Computed values

When the reaction O-H* + AlMe3 → O-AlMe2* + CH4 (first ligand exchange) on TiN(111) with a complete O monolayer in place of the next N and H on 33% of the O sites (surface supercell of 0.93 nm²) is calculated with transition-state theory on RPBE//r2SCAN+rVV10 (remark: r2SCAN+rVV10 missed its lab check on barriers), the log10 k_ads→TS (k in s⁻¹) at 100 °C is 11.4 and the log10 k_ads→TS (k in s⁻¹) at 200 °C is 11.8.
We ran transition-state theory on r2SCAN+rVV10 on the reaction Si2H6(g) → Si2H5* + H* (dissociative adsorption; Si2H5 goes to the Ge atom and H to the Si atom) at the two atoms of one dimer (bare Si and bare Ge) on clean Si0.5Ge0.5(001)-2×1, strained to the lattice of Si (−2.0%) (2.36 nm² cell) (remark: this method missed its lab check on barriers; one random arrangement of the alloy) and found that its log10 k_ads→TS (k in s⁻¹) at 800 °C is 10.1 and its log10 k_ads→TS (k in s⁻¹) at 1000 °C is 10.3.